First-principles data

## amorphous SiO2 surface bearing 4.1 OH groups per nm², reaction O-H* + Mo(PhEt)2 → O-Mo(PhEt)(PhEt·H)* (Mo(PhEt)2 = bis(ethylbenzene)molybdenum) at a full inhibitor layer of (dimethylamino)trimethylsilane (bound by SiMe3(NMe2) + H* → SiC3H9* + C2H7N; 2.8 per nm²), supercell area 1.45 nm², p_gas = 10 Pa
transition-state theory on r²SCAN+rVV10 results
remark: not checked against measurements; a spectator ligand has slipped on or left its metal; an unconfirmed saddle; one patch of a glass that a learned potential made; the product can fall back, so it assumes a further step that takes 1 s; the slab has a lower form; with estimated vibrations
log10 of the site-normalized net reaction rate in s⁻¹ at 150 °C, with competing channels neglected: -45.4
log10 of the site-normalized net reaction rate in s⁻¹ at 250 °C, with competing channels neglected: -39.7
log10 of the site-normalized net reaction rate in s⁻¹ at 350 °C, with competing channels neglected: -35.8